| Formula | System | Theory | Remark | Excess energy over the rutile-type (P42/mnm) bulk crystal [meV per cation] | E_bulk(parent crystal) − E_bulk(rutile, P42/mnm) [meV per cation] |
|---|---|---|---|---|---|
| freestanding anatase-phase (I41/amd) TiO₂ nanosheet with (110) faces and 8 cation layers | pristine surface | r²SCAN+rVV10 | not checked against measurements; these methods wrongly put other TiO2 phases below rutile | 590.3 | -4.3 |